Formula; Case; Theory; Remark; Result
hydroxylated w-ZnO(0001) with 5.6 bridging OH nm⁻²; HfCl4 adsorbed, slab cell with a surface area of 1.08 nm²; ωB97M-V//r2SCAN+rVV10; "not checked against measurements; includes a rearrangement of the surface; the polar slab has an unscreened field"; adsorption energy for molecular (undissociated) adsorption, negative if favourable -3.83 eV
substitutional Sb at a lattice site 0.7 Å below the stepped Ir(211) surface; antimony relaxes away from the ideal site; r2SCAN+rVV10 on rescaled rev-vdW-DF2 geometries; "the same calculation in rev-vdW-DF2 missed its lab check on pure metals; metastable, as the impurity lies lower away from the site"; "substitution energy E_sub with SbH3 gas minus 3/2 H2 as the Sb reservoir and solid Ir as the Ir reservoir -2.67 eV; E_segr from a like site at 4.6 Å depth to this site (negative if exothermic) -2.61 eV"